Computed values

compound, space group, system, theory, remark, result
TaHfW2, Fm-3m, -, PET-MAD-S 1.6 (machine-learned potential), -, modulus of rigidity (Hill average) 50.10 GPa; VRH-averaged elastic modulus E 137.8 GPa; elastic stiffness constant C11 229.2 GPa; elastic stiffness constant C12 160.1 GPa; elastic stiffness constant C44 64.30 GPa; Poisson's ratio ν_H in the Hill approximation 0.375
HgInTeI, P3m1, -0.8% (0001) biaxial strain, LDA, -, hole effective mass (harmonic mean over directions) 0.252 m₀; elastic strain energy 0.649 meV atom⁻¹; mean in-plane stress σ_∥ (positive = tensile) -0.363 GPa
CoPd3, Cmmm, -, HISS, -, calculated E_gap 0.0 eV
CeIrAl4Si2, P4/mmm, -, PBEsol, -, net magnetic moment μ 0.0 μ_B/atom
Ga2In2Te5Se, P1, -, AM05, -, hole effective mass (harmonic mean over directions) 0.207 m₀
Sc6Co3AsP2, C2, -, PBEsol+DMFT, -, largest long-lived d-shell local moment in the paramagnetic state 0.255 μ_B; maximum equal-time d-shell moment 1.432 μ_B; mass enhancement m*/m 1.288
GeZrTi2O8, P422, -, PBEsol, -, formation energy per atom -2.7 eV atom⁻¹
Cr4Al3, I4/mmm, +1.6% biaxial strain in the (001) plane, MACE-MPA-0 (machine-learned potential), -, mean atomic volume 13 Å3/atom
Sc2MnCdC, P4/mmm, -, LDA, not the ground state; doubtful, formation energy per atom -0.4 eV atom⁻¹
Co5Al, P4/mmm, -, PBEsol, -, net magnetic moment μ 1.2 μ_B/atom
Ba3MgTa2Se9, P-3m1, -, r2SCANh, -, calculated min. direct gap 0.950 eV
RuIr8, I4/mmm, uniaxial strain ∥ [100]: -1.5%, r2SCAN, -, lattice parameter c 3.865 Å; ρ 21.46 g/cm^3; ⟨d_NN⟩ 2.666 Å; shortest bond length from Ru to its first coordination sphere 2.668 Å; maximum distance from Ru to its first-shell neighbors 2.708 Å; average transverse strain 0.344 %